vdW-DF2 predicts that the (010) surface of Cd3HgS3Se in Cm (10.4 Å film) (remark: doubtful: it includes the strain energy of another functional's geometry) has a surface energy of 0.34 J/m².

DFT-PBEsol gives the (110) facet of RhSc$_5$Mg$_4$ in P4/mmm, #123 (9.2 Å thin film) a surface energy of 1.18 J/m².

DFT-r2SCAN predicts that the (100) facet of SnZnTi$_2$ in I4/mmm, #139 (4.0 Å thin film) has a surface energy of 1.50 J/m².

DFT-PBEsol predicts that the (010) facet of PtSnO$_4$ in Cmmm, #65 (9.9 Å thin film) has a surface energy of 1.09 J/m².

DFT-r2SCAN gives the (100) facet of AuY in Cmcm, #63 (7.4 Å thin film) a surface energy of 1.21 J/m².

DFT-r2SCAN gives the (010) facet of FeTiSi in Pnma, #62 (7.7 Å thin film) (remark: doubtful: it includes the strain energy of another functional's geometry) a surface energy of 2.56 J/m².

MACE-MPA-0 (machine-learned potential) predicts that the (11-20) facet of Ag$_3$Pt in R-3m, #166 (5.6 Å thin film) has a surface energy of 1.09 J/m².

DFT-PBEsol gives the (110) surface of LaAu2 in Imma (5.9 Å film) a surface energy of 1.12 J/m².

DFT-HSE06 gives the (010) facet of Sc$_4$BBr$_3$Cl$_2$ in C2/m, #12 (7.2 Å thin film) (remark: doubtful: it includes the strain energy of another functional's geometry) a surface energy of 0.87 J/m².

DFT-r2SCAN gives the (010) facet of TiNb$_5$C$_6$ in C2/m, #12 (4.7 Å thin film) a surface energy of 3.54 J/m².

DFT-HSE06 predicts that the (110) facet of CuWTa$_2$ in P4/mmm, #123 (11.5 Å thin film) (remark: doubtful: it includes the strain energy of another functional's geometry) has a surface energy of 2.66 J/m².

DFT-PBEsol predicts that the (001) surface of MoCoNi2 in Cmcm (4.1 Å film) has a surface energy of 2.52 J/m².